Simulation summary

- La3RhIr (C2/m): r2SCAN states at Fermi level with spin-orbit coupling 0.62 per eV per atom, cohesive energy with spin-orbit coupling 5.33 eV/atom
- HgN$_{2}$F$_{2}$ (C2/m, #12): r2SCAN+rVV10 mean electron effective mass 0.95 m_e
- Ca3In2Ge3 (Cmcm): r2SCAN formation energy -0.53 eV/atom
- CeYH2Cl4 (P-6m2): r2SCAN+rVV10 nearest neighbours (Ce–H) 2.22 Å, nearest neighbours (Y–H) 2.22 Å, nearest neighbours (Y–Cl) 2.81 Å, nearest neighbours (Ce–Cl) 2.87 Å
- Sc$_{2}$Ni$_{2}$Au (P4/mbm, #127): r2SCAN calculated band gap with spin-orbit coupling 0.00 eV
- NbMn2Pt9 (P4/mmm): r2SCAN quadrupole coupling size (Mn) 3.08 MHz, highest NQR line (Mn) 0.923 MHz
- Ca3Ag7Ga4 (C2/m): r2SCAN resistivity times mean free path along worst axis 23.0 ×10⁻¹⁶ Ω m²
- La$_{2}$Mg$_{5}$Ag$_{3}$ (Cmc2$_{1}$, #36): r2SCAN nearest neighbours (Mg–Ag) 2.74 Å, nearest neighbours (La–Ag) 3.06 Å